Computed values

At the BEEF-vdW level, BeCu2Br2Cl2 (Fmm2) shows an energy relative to the composition-weighted average of BeCu2Cl4 and BeCu2Br4 in their I-42m forms of 1.954 meV atom⁻¹.